DFT results

MgTi3N4 (R-3m); r2SCAN meta-GGA; atomic volume 9.6 Å^3/atom
Ba3Si4P6 (P2_1/m); r2SCAN+rVV10; total magnetic moment per atom 0.00 μB/atom
BaTm2NiO5 (Immm); r2SCAN+U; modulus of elasticity in shear 82 GPa; Young's modulus 210 GPa
Ta4NiAl (P4/mcc), (332) surface, no spin; r2SCAN meta-GGA; surface formation energy 2.75 J m⁻²
Ti3CN2 (P-3m1), double counting: following, bands: r2scan, kelvin: 600, wavelength: 5000; r2SCAN+DMFT at 600 K with no U on the anions; energy gap of the paramagnetic phase in the DMFT optical-response calculation 0.0 eV; DMFT-calculated reflectivity R at λ = 5000 nm 97 %; DMFT absorption coefficient at 5000 nm 62.3 per μm; ∫σ_DMFT(ω)dω/∫σ_band(ω)dω for ħω below 0.5 eV 92 %; DMFT solar absorptance of a flat surface 41.9 %; light transmittance τv (metal film, thickness 10 nm, DMFT) 59 %
α-GeTe (R3m), gap: own, wavelength: 248, period: 100, width: 30, height: 150; Meep, on r2SCAN+D4; 248 nm extinction ratio as a wire-grid polarizer 18.7 dB; wire-grid transmission for the passed polarisation at 248 nm 46 %
Zr2SeS2 (C2/m); r2SCAN meta-GGA; bulk modulus K 79 GPa
Na2Co12Si7 (P-6); r2SCAN meta-GGA; atomic volume 12.2 Å^3/atom